Calculated properties

ZnTa2SO5 (space group Amm2, No. 38), two dopants in close proximity; DFT (LDA) (remark: doubtful: it includes the strain energy of another functional's geometry); pair interaction energy (negative = attractive): -0.770 eV
Na2SrO2 (space group P-3m1), neutral Sr vacancy, 45-atom cell; DFT (PBEsol); net spin magnetisation per cell: 2 μB; largest on-site spin moment: 0.191 μB
BaPd3Ga4 (space group P4/mmm, No. 123), neutral Ga vacancy (VGa), 32-atom supercell; optB88-vdW; D(E) averaged from about 0.4 eV below to about 0.4 eV above EF: 0.452 states/eV per atom
Co3Ag3Cu (space group R3m, No. 160), (11-20)-oriented surface, d_slab = 4.0 Å; EAM (force field); surface energy γ: 1.5 J/m²
cadmium(II) oxide, slab model of the (110) surface, ≈11-Å-thick layer; HSE03; theoretical band-gap energy: 1.1 eV
Co7Pt3 (space group C2/m, No. 12); DFT (PBEsol); wavenumber of the lowest-lying optical phonon at the Brillouin zone centre (negative if imaginary): 94.16 cm^-1
HfSn2PtSe8, Ga-for-Sn substitution (GaSn) (site 2 of 2) in a sheet, substitution level 1/6; hybrid DFT (HSE06); theoretical largest gap near EF: 1.393 eV; theoretical energy separation between the highest filled and lowest empty states: 0.000 eV
Pb3CdSn2Se6 (space group P1), neutral Se vacancy (next to 2 Cd, 2 Pb and 2 Sn), 24-atom cell; B1WC; theoretical largest gap near EF: 0.968 eV; theoretical energy separation between the highest filled and lowest empty states: 0.968 eV
GdPdSb2 (space group P4/nmm, No. 129), (101)-oriented surface, d_slab = 8.0 Å; optPBE-vdW; total magnetic moment per atom: 1.7 μ_B/atom
RuPdNi2B2 (space group Fmm2, No. 42); PBEsol+DMFT; maximum dynamically screened moment of a d shell in the paramagnetic state: 0.172 μB; maximum instantaneous local moment of a d shell: 1.527 μB; m*/m_band: 1.332
zirconium germanate (space group I41/a, No. 88); M05; theoretical largest gap near EF: 6.731 eV; theoretical energy separation between the highest filled and lowest empty states: 6.731 eV
BaTiO3 (space group C2221); MACE-MPA-0 (machine-learned potential); ΔHf: -3.2 eV per atom [observed: BaTiO3 (tetragonal, P4mm): formation enthalpy = -1641 kJ/mol]